## Ru(0001)-p(2×2)-O (θ = 1/4, hcp sites), surface O atom (bonded to Ru, and to Si of the adsorbate; 0.9 Å above the adsorbate-free surface's top heavy atom) beside intact adsorbed SiH2, adsorbate coverage of 0.99 per nm²
r²SCAN+rVV10 results
remark: a bond of the surface opens
bonded O–Ru distance: 2.05 Å
O–Si bond length to the adsorbate: 1.63 Å